Calculated properties

Formula; Space group; Case; Functional; Remark; Result
SnHgYb(11-20) surface; P6_3mc, #186; film thickness 4.8 Å; HSEsol; doubtful: the cells may differ in a second way, such as a distortion that only some of them made, so their differences needn't come from the stated change; work function φ 4.08 eV
SnGeSi4; I-4m2, #119; Sb atom occupying a Sn lattice site (SbSn), sublattice concentration 1/5; MACE-MPA-0 (machine-learned potential); -; substitution energy 0.15 eV